Simulation summary

When tetragonal MoSi2 [I4/mmm] (C11b, (100) biaxial tension, in-plane ε_1 = ε_2, out-of-plane σ_3 = 0) is calculated with r2SCAN meta-GGA (remark: past the first instability in r2SCAN), the relative volume change at 10% biaxial strain is 15.6 %, the relative volume change at 12% biaxial strain is 18.2 %, the relative volume change at 13% biaxial strain is 19.2 %, the relative volume change at 13.5% biaxial strain is 19.8 % and the relative volume change at 14% biaxial strain is 19.9 %.

When an ordered alloy with B on 1 of 16 Si sites in Si [Fd-3m] (neutral Si15B cell of symmetry F-43m, in shear on (111) along [11-2], other stresses relaxed) is calculated with r2SCAN meta-GGA, the volumetric strain at a shear strain of 42% is -4.4 %.

We ran r2SCAN meta-GGA on an ordered substitutional alloy with Sc occupying 1/2 of the Al sites in AlN [P63mc] (wurtzite-type, uncharged AlScN2 cell with P3m1 symmetry, Sc ordered into full (0001) monolayers, shear plane (10-10), shear direction [-12-10], stress-free in all other components) and found that its volumetric strain at a shear strain of 1.4% is 0.0 %, its volumetric strain at a shear strain of 3.5% is 0.0 %, its volumetric strain at a shear strain of 7% is -0.2 %, its volumetric strain at a shear strain of 10.5% is -0.5 %, its volumetric strain at a shear strain of 14% is -1.0 % and its volumetric strain at a shear strain of 16.5% is -1.6 %.

When tetragonal Si2W [I4/mmm] (C11b, tension ∥ [001] plus a constant hydrostatic stress σ_h = 2 GPa (tensile), other σ_ij relaxed, σ and ε referenced to the state under σ_h alone) is calculated with r2SCAN meta-GGA, the ΔV/V_0 at 1% tensile strain is 0.7 %, the ΔV/V_0 at 2.5% tensile strain is 1.7 %, the ΔV/V_0 at 5% tensile strain is 3.3 % and the ΔV/V_0 at 7.5% tensile strain is 5.0 %.